Q: What does LAK on r²SCAN geometries give for an O atom (bonded to 2 In, 1 Ga and 1 Zn; 3.20 Å from the defect) at an O vacancy (charge 0; the missing O was bonded to 2 In and 1 Ga; nearest metals Ga at 1.6 Å, In at 1.8 Å, In at 2.4 Å, Ga at 3.4 Å and In at 3.6 Å) in amorphous InGaZnO4 with a low mass density of 4.75 g cm⁻³ (remark: such values missed their lab check; a learned potential made the glass)?
A: The ¹⁷O quadrupole coupling C_Q (eQV_zz/h) is -2.73 MHz.